Calculated properties

SnWO5 in Cm, No. 8, +1.5% biaxial strain in the (001) plane / r2SCAN / electron effective mass m* 1.70 m_e
high quartz (silica), +1.5% biaxial strain in the (0001) plane / MS2 / electron effective mass m* 0.51 m_e; vs experiment: SiO2 (amorphous): electron mass = 0.5 m_e (film, tunnelling effective mass, thermally grown thin oxide, Fowler-Nordheim tunnelling)
tin nitride in I-43d, No. 220 / r2SCAN / electron effective mass m* 0.11 m_e
ordered TiSi0.5Ge0.5O4 in Immm, No. 71, +0.5% biaxial strain in the (001) plane / PBEsol / electron effective mass m* 0.65 m_e
ordered Ga0.5Al0.5As0.25Sb0.75 in R3m, No. 160, -1.5% uniaxial strain along [0001] / PBEsol / electron effective mass m* 0.12 m_e
KLaZr2O6 in Fm-3m / PBEsol (remark: doubtful) / electron effective mass m* 2.12 m_e
ordered InGa0.5Al0.5O3 in P-6m2, No. 187, -1.5% biaxial strain in the (0001) plane / PBE+D3 / electron effective mass m* 0.24 m_e
Ga5Sc3N8 in P3m1 / r2SCAN+SOC / electron effective mass m* 0.23 m_e
ordered W0.5Mo0.5S2 in P-6m2, No. 187, +3% biaxial strain in the (0001) plane / optB88-vdW / electron effective mass m* 0.63 m_e
K2BiAsSnS6 in P3, No. 143, +3% biaxial strain in the (0001) plane, other dimensions held / LDA / electron effective mass m* 0.75 m_e
BaAg2ZrTe4 in Cmm2, No. 35 / PBE / electron effective mass m* 0.51 m_e
ordered Hf0.25Zr0.25Ti0.5O2 in Pm, No. 6 / PBE (remark: doubtful: the differences between the cells may be largely numerical noise or rounding) / electron effective mass m* 1.67 m_e
ordered CuI0.25Cl0.75 in P-43m, No. 215, -3% biaxial strain in the (111) plane / r2SCAN / electron effective mass m* 0.26 m_e
ScTlMo2O8 in P-3m1, No. 164, -1.2% uniaxial strain along [0001] / PBEsol (remark: doubtful) / electron effective mass m* 1.31 m_e
Y2SiWO8 in I-4, No. 82 / PBEsol / electron effective mass m* 2.03 m_e
GeSb2S4 in R3m, No. 160 / LAK / electron effective mass m* 0.31 m_e
Sc2ReO5 in P4/n / r2SCAN+D3(BJ) (remark: doubtful: the result may have an error that comes from the set-up or the analysis) / electron effective mass m* 0.36 m_e
tin carbide in P63mc, No. 186, +3% uniaxial strain along [1-100] / PBE / electron effective mass m* 0.06 m_e
BAs in F-43m, on the lattice of BP / PBEsol / electron effective mass m* 0.28 m_e
W2S3Se, sheet / GFN1-xTB (tight binding) / electron effective mass m* 0.41 m_e
B1 lithium chloride / LDA / electron effective mass m* 0.42 m_e
CuAlAsCl in R3m, No. 160 / vdW-DF-cx / electron effective mass m* 0.20 m_e
Pb7S6Se in C2/m, No. 12, -1% uniaxial strain along [001] / PBE / electron effective mass m* 0.15 m_e
MgSn3Cd2O6 in P4mm, No. 99, at 4.5 GPa / optB88-vdW / electron effective mass m* 1.42 m_e
T2-MgAl2C2 in P-3m1, +2.4% biaxial strain in the (0001) plane, other dimensions held / PBE / electron effective mass m* 0.37 m_e
LaLuAl2O6 in Pmma, No. 51, -3.6% biaxial strain in the (010) plane, other dimensions held / PBE+D3(BJ) / electron effective mass m* 0.63 m_e
Ruddlesden-Popper strontium orthostannate in I4/mmm, No. 139, +1% biaxial strain in the (001) plane / r2SCAN / electron effective mass m* 0.37 m_e
Ge2SbAlSe5 in P3m1, No. 156 / rev-vdW-DF2 / electron effective mass m* 0.24 m_e
AlBAs2 in I212121, No. 24, -1% uniaxial strain along [001] / LAK / electron effective mass m* 0.38 m_e
strontium stannate in P63mc, No. 186 / PBE / electron effective mass m* 0.38 m_e
LiAgAu2Br8 in P-1, No. 2 / r2SCAN / electron effective mass m* 0.85 m_e
CuAu-ordered Al0.5In0.5As in P-4m2, No. 115, +1.6% uniaxial strain along [110] / PBEsol+D3 / electron effective mass m* 0.06 m_e